compound  space group  system  functional  avg. mh* at the HSE06 level [m_0]
orthorhombic cadmium diphosphide  -  -  HSE06 with spin-orbit coupling where it matters, averaged at 300 K, over all directions  0.62
Ca4As2O  I-42d, #122  carriers: holes  HSE06 with spin-orbit coupling where it matters, averaged at 300 K, over all directions  1.10
Ga2InTlSe4  I422, #97  -  HSE06 with spin-orbit coupling where it matters, averaged at 300 K, over all directions  0.54
TlIn5S6  P21/m  -  HSE06 with spin-orbit coupling where it matters, averaged at 300 K, over all directions  0.52
Sn2CdBeP4  I-4, #82  -  HSE06 with spin-orbit coupling where it matters, averaged at 300 K, over all directions  0.42